{"formula": "rhombohedral ZnSiN2", "sg": "#160", "xc": "PET-OMat-S+D3(BJ) (machine-learned potential)", "Voigt–Reuss–Hill shear modulus [GPa]": 93.30, "Young's modulus E in the Hill approximation [GPa]": 237.5}
{"formula": "scheelite-type ZrSiO4", "case": "(001)-oriented surface, 7.8 Å film", "xc": "HSE06@PBE", "computed energy band gap [eV]": 6.30, "measured": "bulk ZrSiO4 (phase not stated): band gap 6.5 eV"}
{"formula": "LiRuGa2", "sg": "Fm-3m", "case": "(110) surface, 4.3 Å film", "xc": "DFT-PBE", "surface formation energy [J/m2]": 0.91}
{"formula": "tetragonal ordered Sc3In0.5Al0.5C", "sg": "#123", "xc": "DFT-PBEsol", "remark": "doubtful: the average over energy may be far from the value at the Fermi level itself, and can even change the other way", "D(E) averaged from about 0.4 eV below to about 0.4 eV above E_F [states/eV per atom]": 0.340}
{"formula": "CdHgSeTe", "sg": "R3m", "case": "In substituting for Cd, 1 in 7", "xc": "PET-OMat-S (machine-learned potential)", "energy of substitution [eV]": 0.30}
{"formula": "tetragonal CaCo2As2", "sg": "#139", "case": "(101)-oriented surface, 3.7 Å film", "xc": "DFT-PBE", "D(E) averaged from about 0.2 eV below to about 0.2 eV above E_F [states/eV per atom]": 0.751, "maximum atom-resolved spin moment [μB]": 0.000}
{"formula": "cubic BeCo", "sg": "#221", "case": "(110)-oriented surface, 7.3 Å film", "xc": "DFT-PBEsol", "computed energy band gap [eV]": 0.00}
{"formula": "rhombohedral ordered Hg0.8Zn0.2S", "sg": "#160", "case": "(11-20)-oriented surface, 6.2 Å film", "xc": "DFT (LDA)", "ionisation energy [eV]": 5.85}